With r2SCAN molecular dynamics, we obtain for one impact of a neutral 50 eV Ar atom on Si(100)-(2×1):Cl with one Cl per dimer Si atom (incident at 55° from the normal, on a line that passes 1.76 Å from Cl 1.9 Å above the top and 0.50 Å from Cl 1.9 Å above the top, slab at 0 K, depths below the host's highest atom, negative above it) (remark: one trajectory, not a mean) a kinetic energy of the impinging particle at a simulation time of 26.6 fs of 44.86 eV, a kinetic energy of the impinging particle at a simulation time of 31.1 fs of 39.52 eV, a kinetic energy of the impinging particle at a simulation time of 37.6 fs of 15.08 eV, a kinetic energy of the impinging particle at a simulation time of 66.6 fs of 7.60 eV, a kinetic energy of the impinging particle at a simulation time of 99.3 fs of 7.58 eV and a kinetic energy of the impinging particle at a simulation time of 121.6 fs of 7.58 eV. Calculations on antipolar orthorhombic (Pbca) ZrO2 with Sn on 3.12% of the cation sites and uncompensated vacancies on 3.12% of the O sites (stress-free, one quasi-random Zr31SnO62 cell) with PBEsol (remark: not checked against measurements) yield a total energy difference with respect to the polar Pca2_1 polymorph of -1.8 meV per formula unit. With r²SCAN, we obtain for interstitial H next to interstitial H in HfZrO4 (space group Pc) (polar orthorhombic phase, Hf and Zr in alternate (001) planes, charge 0) a Bader charge of one Hf atom 2.7 Å from the defect center of 2.65 e, a Bader charge of one O atom 2.7 Å from the defect center of -1.35 e, a Bader charge of one Hf atom 2.8 Å from the defect center of 2.65 e, a Bader charge of one Zr atom 3.0 Å from the defect center of 2.67 e, a Bader charge of one Zr atom 4.1 Å from the defect center of 2.67 e and a Bader charge of one O atom 4.4 Å from the defect center of -1.34 e. With r²SCAN, we obtain for Pca2_1 Hf₀.₅Zr₀.₅O₂:(Al,Si) with 6.25% Al and 3.12% Si on the cation sublattice and 1.56% charge-compensating V_O on the O sublattice (0 GPa, Zr₁₅Hf₁₄Al₂SiO₆₃ quasirandom supercell, single configuration) (remark: not checked against measurements; the polar phase is strongly distorted) an average high-frequency dielectric constant ε∞ of 4.72.